Calculated properties

* HfZr3Zn2 [#123]: r2SCAN ⟨q_Bader⟩(Hf) 0.04 e, ⟨q_Bader⟩(Zr) 0.73 e, ⟨q_Bader⟩(Zn) -1.11 e
* PtCu4Au4 [I4/mmm]: r2SCAN ⟨q_Bader⟩(Pt) -0.42 e, ⟨q_Bader⟩(Cu) 0.36 e, ⟨q_Bader⟩(Au) -0.26 e
* Au2SnAs [#166]: r2SCAN ⟨q_Bader⟩(Au) -0.48 e, ⟨q_Bader⟩(Sn) 0.84 e, ⟨q_Bader⟩(As) 0.11 e
* Sc5Pd2Pt [#140]: r2SCAN ⟨q_Bader⟩(Sc) 1.44 e, ⟨q_Bader⟩(Pd) -1.99 e, ⟨q_Bader⟩(Pt) -3.22 e
* lead metaarsenite (PbAs2O4) [#14]: r2SCAN ⟨q_Bader⟩(Pb) 1.41 e, ⟨q_Bader⟩(As) 1.77 e, ⟨q_Bader⟩(O) -1.24 e
* BaCu2Sb2 [#129]: r2SCAN ⟨q_Bader⟩(Ba) 1.27 e, ⟨q_Bader⟩(Cu) -0.09 e, ⟨q_Bader⟩(Sb) -0.55 e
* C3H12NNaO8P2 [P-1]: r2SCAN+rVV10 ⟨q_Bader⟩(Na) 0.90 e, ⟨q_Bader⟩(C) -0.11 e, ⟨q_Bader⟩(P) 3.61 e, ⟨q_Bader⟩(O) -1.45 e, ⟨q_Bader⟩(N) -1.15 e, ⟨q_Bader⟩(H) 0.42 e
* Ca2RhIrGe2 [Ibam]: r2SCAN ⟨q_Bader⟩(Ca) 1.34 e, ⟨q_Bader⟩(Rh) -0.67 e, ⟨q_Bader⟩(Ir) -1.00 e, ⟨q_Bader⟩(Ge) -0.50 e
* B27 iron monoboride: r2SCAN ⟨q_Bader⟩(Fe) 0.55 e, ⟨q_Bader⟩(B) -0.55 e
* Nb2Cr3Si [#166]: r2SCAN ⟨q_Bader⟩(Nb) 0.79 e, ⟨q_Bader⟩(Cr) -0.15 e, ⟨q_Bader⟩(Si) -1.12 e
* C13H22O2 [#9]: r2SCAN+rVV10 ⟨q_Bader⟩(C) 0.07 e, ⟨q_Bader⟩(H) 0.07 e, ⟨q_Bader⟩(O) -1.21 e
* K2MnS2 [#72]: r2SCAN+rVV10 ⟨q_Bader⟩(K) 0.80 e, ⟨q_Bader⟩(Mn) 1.11 e, ⟨q_Bader⟩(S) -1.35 e
* Zr2PtCu [#11]: r2SCAN ⟨q_Bader⟩(Zr) 1.61 e, ⟨q_Bader⟩(Pt) -2.20 e, ⟨q_Bader⟩(Cu) -1.02 e
* La6PtP2Se3 [C2/m]: r2SCAN+rVV10 ⟨q_Bader⟩(La) 1.62 e, ⟨q_Bader⟩(Pt) -1.82 e, ⟨q_Bader⟩(P) -1.84 e, ⟨q_Bader⟩(Se) -1.41 e
* La12Co6Al [Im-3]: r2SCAN ⟨q_Bader⟩(La) 0.85 e, ⟨q_Bader⟩(Co) -1.31 e, ⟨q_Bader⟩(Al) -1.71 e
* Pb2Te3 [#15]: r2SCAN+rVV10 ⟨q_Bader⟩(Pb) 0.75 e, ⟨q_Bader⟩(Te) -0.50 e
* Cr3NiB2 [#42]: r2SCAN ⟨q_Bader⟩(Cr) 0.67 e, ⟨q_Bader⟩(Ni) -0.26 e, ⟨q_Bader⟩(B) -0.87 e
* Mg8Pt2Ge [Immm]: r2SCAN ⟨q_Bader⟩(Mg) 1.50 e, ⟨q_Bader⟩(Pt) -4.45 e, ⟨q_Bader⟩(Ge) -3.07 e
* Na3LaPu2Te6 [C2/m]: r2SCAN+rVV10 ⟨q_Bader⟩(Na) 0.86 e, ⟨q_Bader⟩(La) 1.74 e, ⟨q_Bader⟩(Pu) 1.62 e, ⟨q_Bader⟩(Te) -1.26 e
* Ba4SnSb4 [#137]: r2SCAN+rVV10 ⟨q_Bader⟩(Ba) 1.33 e, ⟨q_Bader⟩(Sn) 0.13 e, ⟨q_Bader⟩(Sb) -1.36 e
* ScHfN2 [#123]: r2SCAN ⟨q_Bader⟩(Sc) 1.79 e, ⟨q_Bader⟩(Hf) 2.14 e, ⟨q_Bader⟩(N) -1.96 e
* LaGaP [C2/m]: r2SCAN+rVV10 ⟨q_Bader⟩(La) 1.65 e, ⟨q_Bader⟩(Ga) -0.09 e, ⟨q_Bader⟩(P) -1.56 e
* CeEuAgSi3 [#69]: r2SCAN ⟨q_Bader⟩(Ce) 1.45 e, ⟨q_Bader⟩(Eu) 1.34 e, ⟨q_Bader⟩(Ag) -0.76 e, ⟨q_Bader⟩(Si) -0.68 e
* FeNiPd6 [#123]: r2SCAN ⟨q_Bader⟩(Fe) 0.87 e, ⟨q_Bader⟩(Ni) 0.40 e, ⟨q_Bader⟩(Pd) -0.21 e
* C22H28Cd3N2O14P2 [P-1]: r2SCAN+rVV10 ⟨q_Bader⟩(N) -1.10 e, ⟨q_Bader⟩(H) 0.10 e, ⟨q_Bader⟩(Cd) 1.42 e, ⟨q_Bader⟩(C) 0.32 e, ⟨q_Bader⟩(P) 3.68 e, ⟨q_Bader⟩(O) -1.37 e
* LiVF3 [#161]: r2SCAN+U ⟨q_Bader⟩(Li) 0.92 e, ⟨q_Bader⟩(V) 1.62 e, ⟨q_Bader⟩(F) -0.84 e
* Ti4FeSb2 [#140]: r2SCAN ⟨q_Bader⟩(Ti) 1.11 e, ⟨q_Bader⟩(Fe) -1.69 e, ⟨q_Bader⟩(Sb) -1.38 e
* Ca2Mg3Ga [#166]: r2SCAN ⟨q_Bader⟩(Ca) 1.26 e, ⟨q_Bader⟩(Ga) -2.45 e
* hexagonal dipraseodymium trioxide: r2SCAN ⟨q_Bader⟩(Pr) 2.15 e, ⟨q_Bader⟩(O) -1.44 e
* monochlorogermane (GeH3Cl) [#36]: r2SCAN+rVV10 ⟨q_Bader⟩(Ge) 1.47 e, ⟨q_Bader⟩(H) -0.29 e, ⟨q_Bader⟩(Cl) -0.61 e
* Hf4CS5 [C2/m]: r2SCAN ⟨q_Bader⟩(Hf) 2.06 e, ⟨q_Bader⟩(C) -2.28 e, ⟨q_Bader⟩(S) -1.19 e
* TiZn4 [Imma]: r2SCAN ⟨q_Bader⟩(Ti) 1.25 e, ⟨q_Bader⟩(Zn) -0.31 e